the reaction Al(CH3CH(CH2)CH3)3Cl* → Al(CH3CH(CH2)CH3)2Cl* + CH3CH(CH2)CH3* on Al-terminated D023-ZrAl3(110)
functional: RPBE//rev-vdW-DF2
remark: this method puts whole depositions too far uphill
reaction energy E$_{rxn}$, non-interacting separate adsorbates: -0.37 eV

a-InGaO (In:Ga = 1:1), O atom (bonded to 3 In and 1 Ga; 2.18 Å from the defect) at an O vacancy (charge +2; the missing O was bonded to 3 In and 1 Ga; nearest metals In at 2.0 Å, In at 2.1 Å, Ga at 2.3 Å, In at 2.5 Å and Ga at 3.3 Å)
functional: r²SCAN
remark: not checked against measurements; a learned potential made the glass; without the cell's charged background, about 0.2 eV higher per unit of positive charge; with the core hole its sign may differ
O 1s BE shift (initial state only) vs. mean O BE of the defect-free film: 0.31 eV
initial-state ΔBE(O 1s) vs. the same atom without the defect: 0.69 eV

TiC [#225], Fe$_{\mathrm{C}}$, rich limits set by the pure elements or spontaneous vacancies, ignoring other compounds
functional: PBEsol on r2SCAN geometries
remark: not checked against measurements
solution energy of Fe under Ti-rich conditions, relative to bulk Fe: 3.78 eV
solution energy of Fe under C-rich conditions, relative to bulk Fe: 4.45 eV

crystalline Si(110) with a nitrided SiO$_2$ overlayer, added O atom (bonded to 2 Si at 1.61 to 1.64 Å with an angle of 140°; 0.1 Å into the amorphous SiO2 from the interface) at an N dangling bond (backed by two Si) with O in place of the N (charge 0; 0.1 Å into the amorphous SiO2 from the interface) in a stack
functional: PBEsol ΔSCF on HSE06 geometries
remark: atoms' shifts narrowly missed their lab check; one small model of the interface
ΔE$_B$(O 1s) referenced to the average line position inside the a-SiO$_2$ layer without the defect: -1.06 eV
initial-state component of the O 1s binding-energy shift, referenced to the average peak position inside the pristine a-SiO$_2$: -0.02 eV
core-hole screening part of the oxygen 1s XPS peak shift from the mean position inside the defect-free amorphous SiO$_2$ layer: -1.04 eV

wurtzite AlN [#186], (Be$_{\mathrm{Al}}$ + Ge$_{\mathrm{Al}}$) complex, charge -1, spin 1/2, about Cs symmetry
functional: PBEsol on HSE06 geometries
remark: this charge is never the stable one
total spin population on the Al atoms: 0.22 electrons
total spin population on the Be atoms: 0.01 electrons
total spin population on the Ge atoms: 0.22 electrons
total spin population on the N atoms: 0.54 electrons

thermal ALD of Ru on Ru(10$\bar{1}$1) using Ru(dmbd)(CO)$_3$ and H$_2$, doses: 10 Pa for 2 s then 100 Pa for 10 s, with 5 s purges, dmbd: 2,3-dimethylbutadiene
functional: a mean-field microkinetic model on RPBE//rev-vdW-DF2 (worse than guessing on published processes)
remark: this model missed its lab check; the precursor already loosens a ligand as it lands; the model has no sink for the precursor's carbon, so any that stays limits growth; no growth of Ru, with solid C favoured; that may be false, as this functional puts deposition too far uphill
net growth per cycle (GPC) of Ru at 100 °C: 0.00 atoms/nm²
net growth per cycle (GPC) of Ru at 200 °C: 0.00 atoms/nm²
net growth per cycle (GPC) of Ru at 300 °C: 0.00 atoms/nm²
net growth per cycle (GPC) of Ru at 400 °C: 0.0073 atoms/nm²

Ta$_4$N$_5$ [#87], Ge$_{\mathrm{Ta}}$
functional: r²SCAN
q$_{Bader}$(Ge): 1.97 e
magnetic moment on the Ge atom: 0 μ_B
relaxation volume: -0.3 Å3
nearest Ge–N separation: 2.04 Å

CoSi$_2$ [#225], V_Si–P complex, P next to 4 Co and 6 Si
functional: r²SCAN
nearest P–Co separation: 2.24 Å
nearest P–Si separation: 2.69 Å
d(P–V_Si) with the vacancy at the nearest ideal Si site: 0.00 Å

3-atom Mn cluster on Si(100)-(2×1):H with one H on each dimer atom, lowest form found, including any reaction with the surface
functional: rev-vdW-DF2
remark: the same calculation in r2SCAN+rVV10 missed its lab check; an atom lies within the surface; includes the cost of raising sunken adatoms to the surface; it reacts with the surface, and a lower structure may well be missing
energy gain per atom on clustering of isolated adatoms (positive if clustering is favorable): 0.37 eV

rutile SnO$_2$, (N$_{\mathrm{O}}$ + N$_{\mathrm{O}}$) complex, charge +1, spin 1/2, about C1 symmetry, nucleus: Sn with 5 O at 2.05 to 2.07 Å and 1 N at 2.23 Å, 3.24 Å from the atom with the most spin
functional: r2SCAN on HSE06 geometries
remark: this charge is never the stable one; the isotropic part lacks core polarization
Fermi contact term of the ¹¹⁹Sn hyperfine interaction: -787 MHz
axial component b of the tin-119 hyperfine tensor (A∥ = A$_{iso}$ + 2b): -37.1 MHz

clean IrO$_2$(110), recoil ejection of O from the surface, kick along the outward normal to the O atom, which has 2 O-Ir bonds to the surface and is outermost, 1.20 nm² cell at 0 K
functional: r2SCAN molecular dynamics
remark: not checked against measurements; r2SCAN probably overstates the slab's magnetism
outward kinetic energy of escaped oxygen (estimated, 5.914 eV recoil): 0.16 eV
outward kinetic energy of escaped oxygen (estimated, 8.132 eV recoil): 2.44 eV

bare InP(110), surface In atom (bonded to 3 P, and to As of the adsorbate; 0.5 Å below the adsorbate-free surface's top heavy atom) beside intact adsorbed AsH3, coverage 0.68 per nm²
functional: r2SCAN on r2SCAN+rVV10 geometries
In Bader charge (ground state): 0.88 e
q$_{Bader}$(In) with the core hole (hole charge included): 1.01 e

amorphous InGaZnO$_4$ surface with 6.9 OH groups per nm², band of the Hf-Cl stretch of Cl bonded to Hf (mixed with the motion of the slab's own bonds; one mode per cell) at the reacting site before the step O-HfCl3* + H2O → O-HfCl2(OH)* + HCl (earlier: HfCl4 binds at O-H and loses Cl as HCl), 1.2 nm² cell
functional: rev-vdW-DF2
remark: such values missed their lab check in r2SCAN+rVV10; one small patch, and a learned potential made the glass; other bonds also changed, which the equation doesn't show; less sure, as it couples to atoms that were held
vibrational frequency in the harmonic approximation: 382 cm-1

a-InZnO (In:Zn = 1:3), Zn atom (bonded to 5 O; 2.92 Å from the defect) at interstitial H (charge -1; as a hydroxyl; nearest metals Zn at 2.4 Å, Zn at 2.9 Å, In at 2.9 Å, Zn at 2.9 Å and In at 3.0 Å)
functional: LAK on r2SCAN geometries
remark: such values missed their lab check; a learned potential made the glass; it may ionize in a larger cell; metals trap two of the electrons, and in HSE06 such forms are almost never as stable as charge +1; includes a lasting rearrangement of the glass
C_Q (e²qQ/h) of ⁶⁷Zn: 20.9 MHz

the reaction SiH3Cl* → SiH3* + Cl* on Co/Si-terminated CoSi(100) precovered with 2.6 acac per nm², 1.56 nm² cell, acac: acetylacetonate
functional: harmonic transition-state theory on RPBE//rev-vdW-DF2
remark: the barrier may be too high, as the path starts above the reactants' lowest state; the reactant is unbound in this method, so this means little
log10 k$_f$(200 °C) in s⁻¹: 2.1
log10 k$_f$(300 °C) in s⁻¹: 3.9
log10 k$_f$(400 °C) in s⁻¹: 5.2

SiO$_2$(101) (α-cristobalite, 4.9 single silanols/nm²), band of the torsion of OH bonded to Si (mixed with the wag of NH2 bonded to N and Ru; one mode per cell) at the reacting site after the step O-Ru(EtCp)* + N2H4 → O-Ru(NHNH2)* + EtCpH (earlier: Ru(EtCp)(dmpd) binds at O-H and loses dmpd as Hdmpd; dmpd = 2,4-dimethylpentadienyl), 1.6 nm² cell
functional: rev-vdW-DF2
remark: not checked against measurements; the product may have lower forms
infrared intensity per cell for polarization perpendicular to the surface: 5.5 km/mol

OH⁻-induced splitting of Si(OH)$_3$-OSi(OH)$_2$F (SiO$_2$ model cluster) at its Si–O bond under aqueous conditions, 3 further explicit waters, etchant at 1 mol/L, associative path
functional: ωB97M-V/SMD//B3LYP-D4
remark: this method missed its lab check; the change with temperature is unreliable
activation free energy at 80 °C (largest rise from the reactants or any earlier minimum): 71.0 kJ mol⁻¹
log10 of the Eyring rate constant per bond (s⁻¹) at 80 °C and 1 M etchant: 2.4

pyridine adsorbed on GaN(0001), with H on three in four of the top Ga atoms, coverage 0.95 per nm², intact
functional: r2SCAN+rVV10
remark: the slab has an unscreened polarization field; at best metastable, as a reacted form is lower in r2SCAN+rVV10; a bond of the surface opens
substrate deformation energy E$_{def}$,sub: 0.53 eV
molecular deformation energy on adsorption: 0.03 eV
interaction energy between the deformed adsorbate and the deformed surface: -2.27 eV
nonlocal dispersion contribution to the adsorption energy: -0.37 eV

bare W(110), band of the bend of CH bonded to two C and W (the 6th highest in wavenumber of 7 such; one mode per cell) at the reacting site after the step aniline → NHPh* + H* (aniline dissociates at a bond to H), 1.1 nm² cell
functional: r2SCAN+rVV10
remark: not checked against measurements; the product may have lower forms
infrared intensity per cell for polarization perpendicular to the surface: 4.1 km/mol

reaction Al(N(CH3)2)* → Al* + N(CH3)2* on Al/Rh-terminated RhAl(110) precovered with 4.0 Cl per nm², 1.01 nm² cell
functional: harmonic transition-state theory on RPBE//rev-vdW-DF2
remark: the barrier may be too high, as the path starts above the reactants' lowest state; the layer rearranges into a higher form than its reference, and a lower one may exist
log10 k$_f$(200 °C) in s⁻¹: -11.1
log10 k$_f$(300 °C) in s⁻¹: -7.1
log10 k$_f$(400 °C) in s⁻¹: -4.3

ordered Ga$_{0.75}$Al$_{0.25}$P [#215], Ta$_{\mathrm{Ga}}$, an ordered alloy, in the growth that favours it most, with chemical potentials relative to the elements of -1 eV for Ta and 0 eV for Ga
functional: r2SCAN with HSE06 band edges
remark: the defect may not keep this charge in a larger cell; not checked against measurements
defect formation energy at the valence band maximum (q = -2): 7.96 eV

gas-phase ligand exchange YCp3 + AlCl3 → YCp2Cl + AlCpCl2
functional: collision theory for hard spheres 5 Å across
remark: not checked against measurements; no saddle was found, and the real rate may be far lower; the pair may be trapped as a complex
log10 rate constant (upper bound, cm3 molecule-1 s-1, 100 °C, high-P limit): -9.6
log10 rate constant (upper bound, cm3 molecule-1 s-1, 200 °C, high-P limit): -9.6
log10 rate constant (upper bound, cm3 molecule-1 s-1, 300 °C, high-P limit): -9.5
log10 rate constant (upper bound, cm3 molecule-1 s-1, 400 °C, high-P limit): -9.5

MoSi$_2$ [#180], C40 structure, in shear on (0001) along [-12-10], other stresses relaxed
functional: r²SCAN
remark: treated as a metal, though r2SCAN gives it a small gap
relative change in shear-plane spacing at 24.5% shear strain: 5.4 %

elementary step MoBr$_3$* + * → MoBr$_2$* + Br* on Mo$_5$Si$_3$(110) with Si termination
functional: optB88-vdW//rev-vdW-DF2
remark: the same calculation in rev-vdW-DF2 missed its lab check
barrier height from the adsorbed reactant to the transition state: 0.49 eV

a-InGaO (In:Ga = 3:1), O atom (neighbours Ga at 1.91 Å (which has 5 O), In at 2.07 Å (5 O), In at 2.17 Å (5 O); 2.17 Å from the defect) at an O vacancy (charge 0; the missing O was bonded to 3 In and 1 Ga; nearest metals In at 1.8 Å, In at 2.0 Å, Ga at 2.1 Å, In at 2.7 Å and Ga at 3.7 Å)
functional: r²SCAN
remark: such values missed their lab check; a learned potential made the glass; it may ionize in a larger cell
¹⁷O quadrupolar coupling constant C_Q: 6.30 MHz
quadrupole asymmetry parameter η: 0.28

TiN [Fm-3m], open step along [11-2] on the Ti-ended (111) surface, unreconstructed, one layer high
functional: RPBE on rescaled PBEsol geometries
remark: not checked against measurements; the unreconstructed terrace may be unstable against steps; fitted to a few narrow terraces
step interaction parameter A (E$_{int}$/L = A/w² for step length L and terrace width w): 698 meV Å

reaction NiCp(NO)* → Ni(cyclo[CCHCHCHCH])(NO)* + H* on Ni/Si-terminated NiSi(111) precovered with 4.3 I per nm², 1.16 nm² cell
functional: harmonic transition-state theory on optB88-vdW//rev-vdW-DF2
remark: the same calculation in rev-vdW-DF2 missed its lab check on clean surfaces' barriers; the barrier may be too high, as the path starts above the reactants' lowest state; the layer rearranges into a higher form than its reference, and a lower one may exist; may be too fast, as any rise to the separated fragments isn't counted
log10(reaction probability per collision from the gas) at 300 °C, site blocking by the layer ignored: -4.1

monoclinic ZrO$_2$, (Cl$_{\mathrm{O}}$ + Sr$_{\mathrm{Zr}}$) complex, charge -2, spin 1/2, on the O site with 3 Zr at a mean 2.09 Å, about C1 symmetry, nucleus: Zr with 7 O at 2.06 to 2.30 Å, 3.09 Å from the atom with the most spin
functional: DD-PBE0 on HSE06 geometries
remark: not checked against measurements
⁹¹Zr nuclear quadrupole coupling constant (NQCC): 14.7 MHz

amorphous In-Zn oxide (In:Zn = 1:1), O atom (neighbours Zn at 1.89 Å (which has 4 O), Zn at 1.96 Å (4 O), In at 2.11 Å (5 O)), defect-free, quenched sample 7, 1 eV broadening, energy scale calibrated to ZnO's measured peak
functional: LAK with a full core hole on r2SCAN geometries
remark: such values missed their lab check; a learned potential made the glass
E$_{onset}$ (O K-edge, σ = 0.25 Mb): 531.18 eV
absorption-weighted mean photon energy ⟨E⟩ at the O K edge from 528 to 548 eV: 538.37 eV
energy of the 1st of 4 peaks in the oxygen K-edge X-ray absorption spectrum: 533.2 eV
photon energy of O K-edge absorption peak 2 of 4: 537.3 eV
O K-edge absorption peak energy (3rd of 4 peaks): 543.6 eV
position of the 4th of 4 absorption peaks at the O K edge: 545.8 eV

Mo2C [Pbcn], dissolved Sn, rich limits set by the pure elements or spontaneous vacancies, ignoring other compounds
functional: r²SCAN
remark: this method missed its lab check; this route is in doubt
equilibrium activation energy Q for diffusion via Mo vacancies in the Mo-rich limit, measured from its lowest-energy site: 4.93 eV
activation energy for Mo-vacancy-mediated diffusion at equilibrium under C-rich conditions, referenced to the most stable site: 4.68 eV

interstitial H near the interface of amorphous SiO2 on β-Ga2O3(-201), 5.2 Å into the β-Ga2O3 from interface 2, bonded to 1 O at charge +1, bonded to 2 Ga at charge -1
functional: HSE06
remark: one site in one model
total spin moment in charge state +1: 0.00 μ_B
closest-neighbor bond length of the H atom, to O, charge state +1: 0.963 Å
intrinsic atomic orbital (IAO) partial charge of H in charge state +1: 0.38 e

SiHOC(CH$_3$)(CHC(CH$_3$)(O))* → acac* + SiH* on Pt(111), acac: acetylacetonate
functional: harmonic transition-state theory on rev-vdW-DF2
remark: this method missed its lab check on barriers
log10 k$_f$(200 °C) in s⁻¹: 3.7
log10 k$_f$(300 °C) in s⁻¹: 5.5
log10 k$_f$(400 °C) in s⁻¹: 6.7
log10(k$_{rev}$/s⁻¹) at 300 °C, per site at unit coverages: 11.2